Simulation summary

At the CCSD(T)//ωB97X-D3(BJ) level, dissociative electron attachment to gas-phase SiF(NH₂)₃ forming NH₂⁻ and SiF(NH₂)₂ (remark: not checked against measurements) shows a thermodynamic threshold energy at 0 K of 4.20 eV.